Simulation summary

interstitial H in amorphous InGaZnO4 of low density (5.24 g/cm³), 168-atom sample no. 2, Fermi level at the conduction band minimum, against ½H2
functional: DD-PBE0
remark: a learned potential made the glass; not checked against measurements; includes a lasting rearrangement of the glass
ΔEf of OH adjacent to two trapped electrons at its lowest-energy site (q = -1): -0.47 eV